Computed values

When the (001) face of O$_8$Sc$_2$V$_3$ [#12] is calculated with r2SCAN meta-GGA, the vacuum work function is 3.7 eV.
When GeO$_5$Sb$_2$ [#15] is calculated with HSE06 hybrid DFT, the magnetization M is 0.0 μ_B/atom.
We ran r2SCAN meta-GGA on double perovskite La$_2$NaO$_6$Os and found that its bulk modulus K is 116 GPa.
We ran HSE06+D3 on Ag2SnSe2S [Cmc21] and found that its calculated VBM–CBM gap is 0.9 eV.